Computed values

Q: What does transition-state theory on HSE06-D3(BJ)//r²SCAN+rVV10 give for the reaction Ru(tmm)(CO)3 → Ru(tmm)(CO)2* + CO (Ru(tmm)(CO)3 = tricarbonyl(trimethylenemethane)ruthenium) at a full inhibitor layer of butanethiol (bound by BuSH + OH* → C4H9S* + H2O; 5.6 per nm²), less one molecule per cell, on Cu2O(100) surface bearing 5.6 bridging OH groups per nm², representing the native oxide of copper (1.43 nm² cell, gas at 10 Pa) (remark: not checked against measurements; from a constrained structure, not a true saddle; with estimated vibrations)?
A: The Arrhenius activation energy referenced to the adsorbed state at 250 °C is 4.15 eV, the lg(k/s⁻¹) for the reaction starting from the adsorbed state, 250 °C is -27.6 and the decadic logarithm of the reaction probability per incident molecule at 250 °C is -41.1.

Task: estimate the transition-state theory on rev-vdW-DF2//r²SCAN+rVV10 result for the reaction Ru(tmm)(CO)3 → Ru(tmm)(CO)2* + CO* (Ru(tmm)(CO)3 = tricarbonyl(trimethylenemethane)ruthenium) at a full inhibitor layer of benzenethiol (bound by PhSH → C6H5S* + ½ H2; 2.8 per nm²), less one molecule per cell, on bare TiN(100) (1.78 nm² cell, gas at 10 Pa) (remark: not checked against measurements; a spectator ligand has slipped on or left its metal; an unconfirmed saddle; its electronic state is in doubt; with estimated vibrations).
Answer: Arrhenius activation energy referenced to the adsorbed state at 250 °C 1.49 eV, lg(k/s⁻¹) for the reaction starting from the adsorbed state, 250 °C -1.3 and log10 of the one-way (forward) rate per site in s⁻¹ at 250 °C, with no reverse reaction -8.0

Task: estimate the transition-state theory on optB88-vdW//r²SCAN+rVV10 result for the reaction Zr(NMe2)4 → C8H23N4Zr* + H* (by C-H scission; Zr(NMe2)4 = tetrakis(dimethylamido)zirconium) on bare Mo(110) (1.12 nm² cell, gas at 10 Pa) (remark: r2SCAN+rVV10 missed its lab check on sticking probabilities; crowded by its periodic images; with estimated vibrations).
Answer: Arrhenius activation energy referenced to the adsorbed state at 250 °C 0.36 eV, lg(k/s⁻¹) for the reaction starting from the adsorbed state, 250 °C 9.8, log10(k_rev/s⁻¹) at 250 °C 1.9 and decadic logarithm of the reaction probability per incident molecule at 250 °C 0.0

Q: What does transition-state theory on rev-vdW-DF2//r²SCAN+rVV10 give for the reaction HfI4 → HfI3* + I* on bare Ru(0001) slab (1.01 nm² cell, gas at 10 Pa) (remark: this method missed its lab check on sticking probabilities; other bonds change too)?
A: The Arrhenius activation energy referenced to the adsorbed state at 250 °C is 0.08 eV, the lg(k/s⁻¹) for the reaction starting from the adsorbed state, 250 °C is 11.4, the log10(k_rev/s⁻¹) at 250 °C is 11.2 and the log10 of the one-way (forward) rate per site in s⁻¹ at 250 °C, with no reverse reaction is 3.9.

Q: What does transition-state theory on rev-vdW-DF2//r²SCAN+rVV10 give for the reaction O-H* + TiI4 → O-TiI3* + HI on amorphous SiO2 with 4.1 OH per nm² (1.45 nm² cell, gas at 10 Pa) (remark: this method missed its lab check on sticking probabilities; a lower path may exist; one patch of a glass that a learned potential made; the slab has a lower form)?
A: The Arrhenius activation energy referenced to the adsorbed state at 250 °C is 0.20 eV, the lg(k/s⁻¹) for the reaction starting from the adsorbed state, 250 °C is 10.4, the log10(k_rev/s⁻¹) at 250 °C is 6.9 and the decadic logarithm of the reaction probability per incident molecule at 250 °C is -3.2.

Q: What does transition-state theory on rev-vdW-DF2//r²SCAN+rVV10 give for the reaction H2 → H* + H* on bare TiSi2(001) in the C54 phase (1.57 nm² cell, gas at 10 Pa) (remark: r2SCAN+rVV10 missed its lab check on barriers; the slab has a lower form)?
A: The Arrhenius activation energy referenced to the adsorbed state at 250 °C is 0.31 eV, the lg(k/s⁻¹) for the reaction starting from the adsorbed state, 250 °C is 9.5, the log10(k_rev/s⁻¹) at 250 °C is 9.2 and the decadic logarithm of the reaction probability per incident molecule at 250 °C is -2.4.

Task: estimate the transition-state theory on HSE06-D3(BJ)//r²SCAN+rVV10 result for the reaction [C4H9O3P]H* + HfCl4 → [C4H9O3P]HfCl3* + HCl at a full inhibitor layer of butylphosphonic acid (bound by BuPO3H2 + OH* → PC4H10O3* + H2O; 4.7 per nm²), less one molecule per cell, on non-crystalline Ta2O5 with 4.7 surface OH groups per square nanometer (1.27 nm² cell, gas at 10 Pa) (remark: not checked against measurements; from a constrained structure, not a true saddle; one patch of a glass that a learned potential made; the products lie above the transition state; the reference layer relaxed to a lower form; the slab has a lower form; with estimated vibrations).
Answer: Arrhenius activation energy referenced to the adsorbed state at 250 °C 0.61 eV, lg(k/s⁻¹) for the reaction starting from the adsorbed state, 250 °C 7.3 and decadic logarithm of the reaction probability per incident molecule at 250 °C 0.0

Q: What does transition-state theory on r²SCAN+rVV10 give for the reaction [C2H3O2]* + Mo(cht)(CO)3 → [C2H3O2]Mo(cht)(CO)2* + CO (Mo(cht)(CO)3 = tricarbonyl(cycloheptatriene)molybdenum) at a full inhibitor layer of acetic acid (bound by AcOH + NH2* → C2H3O2* + NH3; 4.3 per nm²) on amorphous Si3N4 with 4.3×10¹⁴ cm⁻² NH2 and 4.3×10¹⁴ cm⁻² NH (1.16 nm² cell, gas at 10 Pa) (remark: not checked against measurements; an unconfirmed saddle; its edge-sharing tetrahedra may be unusually reactive; one patch of a glass that a learned potential made; the slab has a lower form; with estimated vibrations)?
A: The Arrhenius activation energy referenced to the adsorbed state at 250 °C is 1.82 eV, the log10 of the first-order pre-exponential factor for reaction of the adsorbed species in s⁻¹ at 250 °C is 13.1, the lg(k/s⁻¹) for the reaction starting from the adsorbed state, 250 °C is -4.5, the log10(k_rev/s⁻¹) at 250 °C is 9.1 and the decadic logarithm of the reaction probability per incident molecule at 250 °C is -15.1.

Task: estimate the transition-state theory on r²SCAN+rVV10 result for the reaction MoCl5 → MoCl4* + Cl* on bare W(110) slab (1.13 nm² cell, gas at 10 Pa) (remark: this method missed its lab check on sticking probabilities; a lower, reacted state exists).
Answer: Arrhenius activation energy referenced to the adsorbed state at 250 °C 0.03 eV, log10 of the first-order pre-exponential factor for reaction of the adsorbed species in s⁻¹ at 250 °C 12.5, lg(k/s⁻¹) for the reaction starting from the adsorbed state, 250 °C 12.2, log10(k_rev/s⁻¹) at 250 °C 10.4 and log10 of the one-way (forward) rate per site in s⁻¹ at 250 °C, with no reverse reaction 4.1

Task: estimate the transition-state theory on HSE06-D3(BJ)//r²SCAN+rVV10 result for the reaction O-H* + Hf(OtBu)4 → O-Hf(OtBu)3* + tBuOH (Hf(OtBu)4 = tetrakis(tert-butoxo)hafnium) at a full inhibitor layer of bis(dimethylamino)dimethylsilane (bound by SiMe2(NMe2)2 + H* → SiC4H12N* + C2H7N; 1.7 per nm²), less one molecule per cell, on amorphous HfO2 with 6.7 OH per nm² (1.19 nm² cell, gas at 10 Pa) (remark: not checked against measurements; crowded by its periodic images; one patch of a glass that a learned potential made; with estimated vibrations).
Answer: Arrhenius activation energy referenced to the adsorbed state at 250 °C 0.39 eV and lg(k/s⁻¹) for the reaction starting from the adsorbed state, 250 °C 5.8

Task: estimate the transition-state theory on optB88-vdW//r²SCAN+rVV10 result for the reaction Si-H* + RuCp2 → Si-Ru(C5H5)* + CpH (RuCp2 = bis(cyclopentadienyl)ruthenium) on SiC (4H polytype, (0001) surface, one H bound to each top Si) (0.98 nm² cell, gas at 10 Pa) (remark: r2SCAN+rVV10 missed its lab check on sticking probabilities; a higher saddle may lie on the way; on the hexagonally stacked one of this polytype's two terraces).
Answer: Arrhenius activation energy referenced to the adsorbed state at 250 °C 2.93 eV, lg(k/s⁻¹) for the reaction starting from the adsorbed state, 250 °C -15.3, log10(k_rev/s⁻¹) at 250 °C 8.8 and decadic logarithm of the reaction probability per incident molecule at 250 °C -27.3

Task: estimate the transition-state theory on r²SCAN+rVV10 result for the reaction Si-H* + Si2Cl6 → Si-Cl* + SiH(SiCl3)Cl2 on Si(100)-(2×1):H with one H per dimer atom (1.18 nm² cell, gas at 10 Pa) (remark: this method missed its lab check on sticking probabilities).
Answer: Arrhenius activation energy referenced to the adsorbed state at 250 °C 1.50 eV, log10 of the first-order pre-exponential factor for reaction of the adsorbed species in s⁻¹ at 250 °C 12.7, lg(k/s⁻¹) for the reaction starting from the adsorbed state, 250 °C -1.7, log10(k_rev/s⁻¹) at 250 °C -0.9 and decadic logarithm of the reaction probability per incident molecule at 250 °C -15.5

Q: What does transition-state theory on r²SCAN+rVV10 give for the reaction [CH3O3S]* + MoO2Cl2 → Cl* + [CH3O3S]MoO2Cl at a full inhibitor layer of methanesulfonic acid (bound by MeSO3H + OH* → CH3SO3* + H2O; 3.6 per nm²) on amorphous Al2O3 with 7.2 OH per nm² (1.11 nm² cell, gas at 10 Pa) (remark: not checked against measurements; from a constrained structure, not a true saddle; one patch of a glass that a learned potential made; the slab has a lower form; the true top may be higher; with estimated vibrations)?
A: The Arrhenius activation energy referenced to the adsorbed state at 400 °C is 1.09 eV, the log10 of the first-order pre-exponential factor for reaction of the adsorbed species in s⁻¹ at 400 °C is 13.2, the lg(k/s⁻¹) for the reaction starting from the adsorbed state, 400 °C is 5.0 and the decadic logarithm of the reaction probability per incident molecule at 400 °C is -6.5.

Task: estimate the transition-state theory on rev-vdW-DF2//r²SCAN+rVV10 result for the reaction Hf(NMe2)4 → C8H23HfN4* + H* (by C-H scission; Hf(NMe2)4 = tetrakis(dimethylamido)hafnium) at a full inhibitor layer of hexafluoroacetylacetone (enol) (bound by Hhfac → C5HO2F6* + ½ H2; 2.7 per nm²), less one molecule per cell, on bare Cu(111) slab (1.48 nm² cell, gas at 10 Pa) (remark: not checked against measurements; an unconfirmed saddle; the inhibitors move aside, over an unknown barrier; with estimated vibrations).
Answer: Arrhenius activation energy referenced to the adsorbed state at 250 °C 0.49 eV, lg(k/s⁻¹) for the reaction starting from the adsorbed state, 250 °C 5.2 and decadic logarithm of the reaction probability per incident molecule at 250 °C -6.7

Q: What does transition-state theory on r²SCAN+rVV10 give for the reaction O-H* + RuCp2 → O-Ru(C5H5)* + CpH (RuCp2 = bis(cyclopentadienyl)ruthenium) on amorphous WO3 with 4.1 OH per nm² (a model of tungsten's native oxide) (1.46 nm² cell, gas at 10 Pa) (remark: this method missed its lab check on sticking probabilities; an approximate top, which may be no true saddle; one patch of a glass that a learned potential made; with estimated vibrations)?
A: The Arrhenius activation energy referenced to the adsorbed state at 250 °C is 1.07 eV, the log10 of the first-order pre-exponential factor for reaction of the adsorbed species in s⁻¹ at 250 °C is 13.1, the lg(k/s⁻¹) for the reaction starting from the adsorbed state, 250 °C is 2.8, the log10(k_rev/s⁻¹) at 250 °C is 12.2 and the decadic logarithm of the reaction probability per incident molecule at 250 °C is -5.7.

Q: What does transition-state theory on optB88-vdW//r²SCAN+rVV10 give for the reaction PH2(tBu) → PH(tBu)* + H* (PH2(tBu) = (tert-butyl)phosphine) on pristine Si0.5Ge0.5(100) with tilted dimers in a p(2×2) arrangement (1.22 nm² cell, gas at 10 Pa) (remark: r2SCAN+rVV10 missed its lab check on sticking probabilities; a lower path may exist; one random arrangement of the alloy)?
A: The Arrhenius activation energy referenced to the adsorbed state at 250 °C is 0.83 eV, the lg(k/s⁻¹) for the reaction starting from the adsorbed state, 250 °C is 4.8, the log10(k_rev/s⁻¹) at 250 °C is 3.4 and the log10 of the one-way (forward) rate per site in s⁻¹ at 250 °C, with no reverse reaction is 4.2.

Q: What does transition-state theory on rev-vdW-DF2//r²SCAN+rVV10 give for the reaction [C4H12NSi]* + Ru(tmm)(CO)3 → [C4H12NSi]Ru(tmm)(CO)2* + CO (Ru(tmm)(CO)3 = tricarbonyl(trimethylenemethane)ruthenium) at a full inhibitor layer of bis(dimethylamino)dimethylsilane (bound by SiMe2(NMe2)2 + H* → SiC4H12N* + C2H7N; 1.9 per nm²) on amorphous-like RuO2 layer on Ru(0001) with 3.8 surface OH per nm² (modelling Ru's native oxide) (1.57 nm² cell, gas at 10 Pa) (remark: not checked against measurements; an unconfirmed saddle; its electronic state is in doubt; one patch of a glass that a learned potential made; with estimated vibrations)?
A: The Arrhenius activation energy referenced to the adsorbed state at 250 °C is 1.96 eV, the lg(k/s⁻¹) for the reaction starting from the adsorbed state, 250 °C is -6.4, the log10(k_rev/s⁻¹) at 250 °C is 6.2 and the decadic logarithm of the reaction probability per incident molecule at 250 °C is -20.6.

Q: What does transition-state theory on rev-vdW-DF2//r²SCAN+rVV10 give for the reaction O-H* + Hf(NMe2)4 → O-Hf(NMe2)3* + HNMe2 (Hf(NMe2)4 = tetrakis(dimethylamido)hafnium) at a full inhibitor layer of bis(dimethylamino)dimethylsilane (bound by SiMe2(NMe2)2 + H* → SiC4H12N* + C2H7N; 2.0 per nm²) on non-crystalline TiO2 with 4.1 surface OH groups per square nanometer (1.46 nm² cell, gas at 10 Pa) (remark: not checked against measurements; from a constrained structure, not a true saddle; one patch of a glass that a learned potential made; the true top may be higher; with estimated vibrations)?
A: The Arrhenius activation energy referenced to the adsorbed state at 250 °C is 0.72 eV, the lg(k/s⁻¹) for the reaction starting from the adsorbed state, 250 °C is 2.3, the log10(k_rev/s⁻¹) at 250 °C is 1.5 and the decadic logarithm of the reaction probability per incident molecule at 250 °C is -10.7.